Simulation summary

1. Ag24AuCa7F48 (Cmm2): r²SCAN (remark: the magnetic order is undecided) absolute value of the spin polarization at EF 100 %
2. Co3Ni2Pt (C2/m): r²SCAN absolute value of the spin polarization at EF 61 %, energy by which FM order is favored over the best competing order 12.6 meV per magnetic atom
3. TiCd2 (C2/m): r2SCAN+rVV10 absolute value of the spin polarization at EF 0.00 %